Calculated properties

| Crystal | Case | Functional | Remark | Result |
|---|---|---|---|---|
| amorphous indium-zinc oxide (2:1 In:Zn) | O atom (of those within 4 Å) whose 1s level changes most at interstitial H (charge -1) | r²SCAN ΔSCF | not checked against measurements; a learned potential made the glass; some sites may ionize in a larger cell; some sites aren't minima in HSE06; some sites include a lasting rearrangement of the glass; most sites probably have a lower form | 1σ spread of the O 1s core-level binding-energy shift over 33 sites 0.37 eV |
| amorphous gallium-zinc oxide (5:1 Ga:Zn) | hydroxyl's O at an O vacancy holding two H (charge +2) | LAK ΔSCF on r²SCAN geometries | a learned potential made the glass | 1σ spread of the O 1s core-level binding-energy shift over 8 sites 0.49 eV |